cuprite (Cu2O), substitutional Zr on the Cu site (Zr_{Cu})
functional: DD-RSH-CAM
remark: this charge state isn't settled
nearest-neighbor Zr-O distance (charge state +3): 1.99 angstrom
Δr(Zr) from the lattice site, q = +3: 1.28 angstrom
nearest-neighbor Zr-O distance (charge state +2): 1.98 angstrom
Δr(Zr) from the lattice site, q = +2: 1.13 angstrom